When a surface Ru atom (bonded to 9 Ru, and to O and C of the adsorbate; level with the adsorbate-free surface's top heavy atom; one of 2 alike) beside intact adsorbed RuCpEt(CO)2 on clean Ru(0001) (adsorbate coverage of 0.99 per nm²) is calculated with r2SCAN on r2SCAN+rVV10 geometries (remark: at best metastable, as a reacted form is lower), the atoms-in-molecules (AIM) charge on Ru in the ground state is 0.17 e, the Bader charge on Ru in the core-hole state, including the charge of the hole is -0.13 e and the peak-to-peak variation of the initial-state ruthenium 3d5/2 shift among like atoms is 0.05 eV.